Simulation summary

| Compound | Space group | Case | Theory | Result | experiment |
|---|---|---|---|---|---|
| triclinic Ba₈MgNi₇F₃₂ | P1 | - | r²SCAN+U | ρ 5.09 g/cm³; formation energy with respect to competing phases 2 meV/atom | - |
| monoclinic Ti₃SnO₇ | P2₁/m | - | DFT-r2SCAN | ρ 4.71 g/cm³; formation energy with respect to competing phases 36 meV/atom; energy of cohesion 6.32 eV atom⁻¹ | - |
| Hf7OsO16 | Fm-3m | - | r²SCAN0 | ρ 11.19 g/cm³ | - |
| monoclinic Sr₂MnTeO₆ | P2₁/c | - | DFT-r2SCAN | ρ 5.82 g/cm³; formation energy with respect to competing phases 40 meV/atom; energy of cohesion 4.94 eV atom⁻¹ | - |
| orthorhombic Ca₃Zn₄Si₄ | Immm | - | DFT-r2SCAN | ρ 3.83 g/cm³; formation energy with respect to competing phases 3 meV/atom; energy of cohesion 3.25 eV atom⁻¹; electronic DOS g(E_F) 0.24 per eV per atom | - |
| cubic LiTb₁₆P₁₅ | Im3̄m | - | DFT-PBEsol | ρ 6.98 g/cm³; formation energy with respect to competing phases 24 meV/atom; electronic DOS g(E_F) 0.21 per eV per atom | - |
| tetragonal PbAc₄Se₃ | I4/mmm | - | r²SCAN+rVV10 | ρ 8.34 g/cm³; formation energy with respect to competing phases -1 meV/atom; energy of cohesion 5.17 eV atom⁻¹; electronic DOS g(E_F) 0.37 per eV per atom | - |
| MnBr2 | P-3m1 | - | r²SCAN+rVV10 | ρ 4.48 g/cm³; energy of cohesion 3.35 eV atom⁻¹ | density 4.385 g/cm³ (298 K, specific gravity 25/4 C), cohesive energy 209.4 kcal/mol (experimental atomization energy per formula unit) |
| orthorhombic TaCoSi | Pnma | - | DFT-r2SCAN | ρ 11.40 g/cm³; formation energy with respect to competing phases -119 meV/atom; energy of cohesion 6.43 eV atom⁻¹; electronic DOS g(E_F) 0.22 per eV per atom | - |
| cubic AgGe₃₂Si₃₁ | P4̄3m | - | DFT-r2SCAN | ρ 4.00 g/cm³; formation energy with respect to competing phases 50 meV/atom; energy of cohesion 4.20 eV atom⁻¹; electronic DOS g(E_F) 0.18 per eV per atom | - |
| monoclinic Ta₁₁IrSi₂₄ | C2 | - | DFT-r2SCAN | ρ 9.23 g/cm³; formation energy with respect to competing phases 47 meV/atom; energy of cohesion 6.17 eV atom⁻¹; electronic DOS g(E_F) 0.25 per eV per atom | - |
| Sc3Ga4 | Cmcm | no spin | DFT-r2SCAN | ρ 5.17 g/cm³; energy of cohesion 3.96 eV atom⁻¹; electronic DOS g(E_F) 0.565 per eV per atom | - |
| VBe16Sn7Ge8As32 | P-4 | - | r²SCANh | ρ 4.98 g/cm³; formation energy with respect to competing phases 34 meV/atom | - |
| rhombohedral BiScS₃ | R3c | - | DFT-r2SCAN | ρ 4.84 g/cm³; formation energy with respect to competing phases 38 meV/atom; energy of cohesion 4.31 eV atom⁻¹ | - |
| Heusler ScPd₂Sn | Fm3̄m | - | DFT-r2SCAN | ρ 8.94 g/cm³; formation energy with respect to competing phases -36 meV/atom; energy of cohesion 4.76 eV atom⁻¹; electronic DOS g(E_F) 0.42 per eV per atom | - |
| (NO2)8BiSb7F48 | Immm | - | optB86b-vdW | ρ 3.51 g/cm³; formation energy with respect to competing phases 0 meV/atom | - |
| monoclinic Na₃Sr₂TaO₆ | C2/m | - | DFT-r2SCAN | ρ 5.05 g/cm³; formation energy with respect to competing phases 22 meV/atom; energy of cohesion 5.30 eV atom⁻¹ | - |
| TcZn15Sn16As24N8 | P1 | - | DFT-r2SCAN | ρ 5.85 g/cm³; formation energy with respect to competing phases 120 meV/atom; energy of cohesion 3.03 eV atom⁻¹; electronic DOS g(E_F) 0.09 per eV per atom | - |
| scheelite-type LaAsO₄ | - | - | r²SCAN+rVV10 | ρ 5.83 g/cm³; energy of cohesion 5.74 eV atom⁻¹ | - |
| hexagonal SrPd₅ | P6/mmm | - | DFT-PBEsol | ρ 9.49 g/cm³; formation energy with respect to competing phases -4 meV/atom; electronic DOS g(E_F) 0.88 per eV per atom | density 9.266 g/cm³ (Cu5Ca type) |
| tetragonal Zr₄In₂N | I4₁/amd | - | DFT-r2SCAN | ρ 7.38 g/cm³; formation energy with respect to competing phases 52 meV/atom; energy of cohesion 5.45 eV atom⁻¹; electronic DOS g(E_F) 0.42 per eV per atom | - |
| hexagonal Sc₅CuIn₃ | P6₃/mcm | - | r²SCAN+rVV10 | ρ 5.34 g/cm³; formation energy with respect to competing phases 41 meV/atom; energy of cohesion 4.13 eV atom⁻¹; electronic DOS g(E_F) 0.77 per eV per atom | - |
| BaMg2O3 | Immm | no spin | DFT-r2SCAN | ρ 4.84 g/cm³ | - |
| CsNdS2 | R-3m | - | r²SCAN+rVV10 | ρ 4.59 g/cm³; formation energy with respect to competing phases -142 meV/atom | - |